First-principles data

Calculations on H diffusion along the Σ9 (114)[1-10] symmetric tilt grain boundary in bcc Mo with RPBE (remark: the same calculation in r2SCAN missed its lab check) yield an E_segr vs the solute in its ground-state site in bulk Mo (<0 = bound) of -0.84 eV.